Calculated properties

According to DFT (PBEsol), GeAs2S2Te2 [Cm] (at 2 GPa) (remark: doubtful: the result may have an error that comes from the set-up or the analysis) has a first-shell As bond distance (max.) of 3.098 Å.
According to SevenNet-0 (machine-learned potential), Mg4GeSiO8 [#82] (remark: without LO-TO splitting) has a highest Γ-point phonon frequency of 875 cm⁻¹.
According to WC, MoWO6 [P4mm] (-1.2% biaxial strain in the (110) plane) has a mean in-plane normal stress in the tension-positive convention of -5.695 GPa.
At the PET-OMat-S (machine-learned potential) level, Pt2MnGa [#225] (remark: doubtful: the cell is unstable against strain in DFT) shows an elastic tensor component C11 of 90.29 GPa, an elastic tensor component C12 of 202.5 GPa and an elastic tensor component C44 of 65.95 GPa.
At the r2SCAN meta-GGA level, Na2HgI4 [#82] (same cell size and shape as Ag2HgI4) shows a mean NN distance of 2.851 Å and a Na-site bond length averaged over the 4 nearest neighbours of 2.959 Å.
At the DFT (PBE) level, Ge2Sn5C5 [Cm] shows an average first-shell bond length around the Sn site of 2.483 Å.
At the MACE-MPA-0 (machine-learned potential) level, Pt3PdGe2Si2 [#6] shows a volume of 15.9 Å³/atom.
According to DFT (PBE), ZrTa2IrCo8 [#8] has a volume of 12.7 Å³/atom.
According to DFT (PBE), a sheet of TaPtS4 (+3% biaxial strain in its plane) (remark: doubtful) has a total energy per atom referenced to zero strain of 16.86 meV/atom.
According to GLLB-SC, a sheet of Bi3SbTe6 (+2% biaxial strain in its plane) has a theoretical minimum direct band gap of 1.727 eV.
According to DFT (PBEsol), a 2D slab of InGa5Te6 (strained -2.4% along both in-plane axes) has an ionization potential of 4.83 eV.
At the r2SCAN meta-GGA level, IrRh2Sn [#139] (+3.6% strain applied along the [001] axis) shows an average transverse strain of -1.143 %.